DFT results

Within r²SCAN+rVV10, the reaction PH3(g) → PH2* + H* (dissociative adsorption; PH2 goes to the Ga atom and H to the As atom) at two bonded surface atoms (bare Ga and bare As) on clean GaAs(110) surface under +3.0% in-plane strain (1.44 nm² surface cell) is found to have a Bader atomic charge Q(As) of the reacting atom in the transition-state structure of -0.61 e, a Bader atomic charge Q(Ga) of the reacting atom in the transition-state structure of 0.75 e, a Bader atomic charge Q(P) of the reacting atom in the transition-state structure of 0.82 e and a Bader atomic charge Q(H) of the reacting atom in the transition-state structure of 0.02 e.